* regular O atom (as a self-trapping site) near the interface of amorphous Al2O3 on amorphous InGa3Zn2O8, 5.8 Å into the amorphous InGa3Zn2O8 from interface 1, at a site bonded to 1 Ga + 2 In, Fermi level at the VBM of amorphous InGa3Zn2O8: HISS (remark: one site in one model; not checked against measurements) charge-state 0 formation energy measured from the as-built neutral site 0.00 eV